Computed values

Q: What does HSE06 give for Sc on Hf's site next to Sc on Hf's site in monoclinic HfO2 (P21/c) (charge -1, spin 1/2, about C1 symmetry, nucleus: Sc with 7 O at 2.06 to 2.26 Å, part of the defect, 2.14 Å from the atom with the most spin) (remark: transition-metal guests' couplings missed their lab check; this charge is never the stable one)?
A: The ⁴⁵Sc isotropic hfc constant is -14.1 MHz and the b(⁴⁵Sc) (where A∥ = a + 2b) is 0.40 MHz.

Task: estimate the DD-PBE0 on HSE06 geometries result for a B atom occupying a Ga lattice site neighboring a Sc atom occupying a Ga lattice site in gallium mononitride (charge +1, spin 1/2, about Cs symmetry, nucleus: Sc with 4 N at 2.05 to 2.16 Å, part of the defect, 3.17 Å from the atom with the most spin) (remark: transition-metal guests' couplings missed their lab check).
Answer: ⁴⁵Sc isotropic hfc constant -0.82 MHz and b(⁴⁵Sc) (where A∥ = a + 2b) 0.38 MHz

Q: What does DD-PBE0 on HSE06 geometries give for a Sc atom occupying an Al lattice site neighboring an Al-site vacancy in aluminium nitride (charge -2, spin 1/2, about C1 symmetry, nucleus: Sc with 5 N at 1.93 to 2.72 Å, part of the defect, 4.36 Å from the atom with the most spin) (remark: transition-metal guests' couplings missed their lab check)?
A: The ⁴⁵Sc isotropic hfc constant is -0.40 MHz and the b(⁴⁵Sc) (where A∥ = a + 2b) is -0.26 MHz.